{"formula": "orthorhombic intermetallic Fe3Ni", "sg": "No. 65", "case": "(112) slab", "xc": "r2SCAN meta-GGA", "vacuum work function [eV]": 4.85}
{"formula": "cubic GeV2O7", "sg": "No. 205", "xc": "r2SCAN meta-GGA", "magnetic moment [Bohr magnetons per atom]": 0.00}
{"formula": "orthorhombic ScAsTe", "sg": "No. 62", "xc": "r²SCAN+rVV10", "E_form [eV/atom]": -1.13}
{"formula": "tetragonal Rb2CdSiSe4", "sg": "No. 121", "xc": "DD-r²SCANH with spin-orbit coupling", "calculated bandgap [eV]": 4.07}
{"formula": "orthorhombic intermetallic Y3MgAl", "sg": "No. 63", "xc": "r2SCAN meta-GGA", "volume [Å³ per atom]": 27.0}
{"formula": "orthorhombic ZnAlPS", "sg": "No. 25", "xc": "r²SCAN+rVV10", "E_form [eV/atom]": -0.82}
{"formula": "hexagonal SrGa(BO3)F2", "sg": "No. 190", "xc": "r2SCAN meta-GGA", "density ρ [g cm⁻³]": 4.66, "ΔE vs. competing phases [meV atom⁻¹]": 36, "crystal binding energy relative to isolated atoms [eV/atom]": 5.66}
{"formula": "Ru2B3", "sg": "P63/mmc", "xc": "phonons alone in r²SCAN, at 300 K", "electron mean free path λ at 300 K (r2SCAN, with any SOC correction) [nm]": 30.7, "ρph(300 K) from r2SCAN with any SOC correction [μΩ·cm]": 5.18}
{"formula": "tetragonal silver mercury aluminum telluride AgHg2AlTe4", "sg": "No. 121", "case": "temperature: 300, bands: hse06, carriers: electrons, doping: 19", "xc": "phonons at Γ and the response to a field (r²SCAN)", "εs (AMSET input)": 17.5, "effective polar phonon energy [meV]": 10}
{"formula": "orthorhombic titanium selenide TiSe5", "sg": "No. 63", "xc": "vdW-DF3-opt2", "density ρ [g cm⁻³]": 5.11, "ΔE vs. competing phases [meV atom⁻¹]": -12, "N(EF) [per eV per atom]": 0.01}
{"formula": "Zn2SiO4", "sg": "R-3", "xc": "harmonic phonons in HSE06 (as a correction to r²SCAN's)", "one-dimensional root-mean-square displacement of oxygen at 298 K (HSE06) [Å]": 0.092, "O-projected mean phonon frequency ⟨ω⟩ from HSE06 [cm-1]": 504}
{"formula": "orthorhombic KNaGeO3", "sg": "No. 33", "xc": "r2SCAN meta-GGA", "E_form [eV/atom]": -1.94}
{"formula": "orthorhombic magnesium cadmium zinc selenide Mg2CdZn2Se5", "sg": "No. 44", "xc": "an optimally tuned hybrid with spin-orbit coupling", "calculated bandgap [eV]": 3.10}
{"formula": "tetragonal copper mercury gallium telluride CuHg2GaTe4", "sg": "No. 121", "xc": "HSE06 hybrid DFT", "calculated bandgap [eV]": 0.59}
{"formula": "rhombohedral lithium scandium sulfide LiScS2", "sg": "No. 166", "case": "(10-17) slab", "xc": "r2SCAN meta-GGA", "γ_surf [J/m^2]": 0.52}
{"formula": "orthorhombic niobium copper silicide Nb2CuSi2", "sg": "No. 71", "xc": "r2SCAN meta-GGA", "magnetic moment [Bohr magnetons per atom]": 0.00}